HfZrC2 (space group P4/mmm), (110) surface, 7.0 Å film | LDA (VWN) (remark: doubtful: it includes the strain energy of another functional's geometry) | E$_{surf}$ 2.1 J/m²
Zn$_2$MgO$_3$ (space group C2), (100) surface, t$_{film}$ = 9.7 Å | DFT (PBEsol) | E$_{surf}$ 1.2 J/m²
Ru$_2$GeSi (space group P2$_1$), (001) surface, t$_{film}$ = 14.3 Å | DFT-LDA (remark: doubtful: it includes the strain energy of another functional's geometry) | E$_{surf}$ 2.7 J/m²
thortveitite-type Y$_2$Si$_2$O$_7$, (110) surface, t$_{film}$ = 16.1 Å | DFT (PBEsol) | E$_{surf}$ 1.0 J/m²
SiO2 (space group P21), (100) surface, 4.4 Å film | SevenNet-0 (machine-learned potential) | E$_{surf}$ 0.5 J/m² [observed: SiO2 (amorphous): mean surface energy = 0.259 J/m² (296 K, surface in air, HF solution calorimetry)]
Ti$_2$Hf$_2$CN$_3$ (space group R$\bar{3}$m), (11$\bar{2}$0) surface, t$_{film}$ = 7.8 Å | r2SCAN meta-GGA (remark: doubtful: it includes the strain energy of another functional's geometry) | E$_{surf}$ 3.1 J/m²
Al$_2$ScYN$_4$ (space group R$\bar{3}$m), (11$\bar{2}$0) surface, t$_{film}$ = 6.2 Å | DFT (PBE) (remark: doubtful: it includes the strain energy of another functional's geometry) | E$_{surf}$ 1.8 J/m²
PbCoNb (space group F$\bar{4}$3m), (110) surface, t$_{film}$ = 6.3 Å | DFT (PBE) (remark: doubtful: it includes the strain energy of another functional's geometry) | E$_{surf}$ 1.7 J/m²
rock-salt PbS, (110) surface, t$_{film}$ = 8.5 Å | CHGNet 0.3.0 (machine-learned potential) | E$_{surf}$ 0.2 J/m²
NiPtSi$_2$ (space group Pmn2$_1$), (100) surface, t$_{film}$ = 7.0 Å | DFT (PBEsol) | E$_{surf}$ 1.9 J/m²
Cu3Sn (space group P63/mmc), (0001) surface, 6.4 Å film | LDA (VWN) (remark: doubtful: it includes the strain energy of another functional's geometry) | E$_{surf}$ 1.3 J/m²
WC-type MoP, (11$\bar{2}$0) surface, t$_{film}$ = 4.8 Å | DFT-LDA (remark: doubtful: it includes the strain energy of another functional's geometry) | E$_{surf}$ 2.7 J/m²
Zr$_4$CN$_3$ (space group C2/m), (010) surface, t$_{film}$ = 6.5 Å | DFT (PBE) (remark: doubtful: it includes the strain energy of another functional's geometry) | E$_{surf}$ 2.9 J/m²
Ti$_4$C$_3$N (space group R$\bar{3}$m), (11$\bar{2}$0) surface, t$_{film}$ = 6.0 Å | BLYP (remark: doubtful: it includes the strain energy of another functional's geometry) | E$_{surf}$ 3.0 J/m²
tetragonal rutile VO$_2$, (100) surface, t$_{film}$ = 11.3 Å | DFT-LDA | E$_{surf}$ 1.0 J/m²
CuAl (space group R$\bar{3}$m), (11$\bar{2}$0) surface, t$_{film}$ = 8.2 Å | DFT (PBEsol) | E$_{surf}$ 1.4 J/m²
Zn$_3$MgO$_4$ (space group Amm2), (010) surface, t$_{film}$ = 11.7 Å | DFT (PBEsol) | E$_{surf}$ 2.8 J/m²
ZrHfO$_4$ (space group I4$_1$/a), (110) surface, t$_{film}$ = 7.1 Å | DFT (PBEsol) | E$_{surf}$ 1.1 J/m²
WCoP (space group Pnma), (001) surface, t$_{film}$ = 13.4 Å | r2SCAN meta-GGA (remark: doubtful: it includes the strain energy of another functional's geometry) | E$_{surf}$ 2.6 J/m²
FeB-type ZrSi, (001) surface, t$_{film}$ = 10.6 Å | PET-MAD-S 1.6 (machine-learned potential) | E$_{surf}$ 2.3 J/m²
ZnFe$_2$LiAs$_2$ (space group Pmma), (110) surface, t$_{film}$ = 3.8 Å | DFT (PBEsol) (remark: doubtful) | E$_{surf}$ 1.3 J/m²
β-SbO$_2$, (001) surface, t$_{film}$ = 9.1 Å | DFT (PBEsol) | E$_{surf}$ 1.6 J/m²
BiGaRu$_2$ (space group P2$_1$), (001) surface, t$_{film}$ = 15.2 Å | PET-OMat-S (machine-learned potential) | E$_{surf}$ 0.7 J/m²
In (space group I4/mmm), (100) surface, t$_{film}$ = 10.1 Å | DFT (PBEsol) | E$_{surf}$ 0.5 J/m² [observed: In (I4/mmm): mean surface energy = 0.674 J/m² (high temperature, near melting point)]